At the level of a mean-field microkinetic model on RPBE//rev-vdW-DF2 (worse than guessing on published processes), thermal ALD of W on W(110) using WCl6 and H2O (doses: 10 Pa for 2 s then 100 Pa for 10 s, with 5 s purges) (remark: this model missed its lab check; saturation is unsure, as dense layers rebuild the surface; etching; that may be false, as this functional puts deposition too far uphill; the cycles swing, perhaps falsely, and their mean is taken; etching may be this functional's error) shows a net W GPC at 400 °C of -0.49 atoms/nm².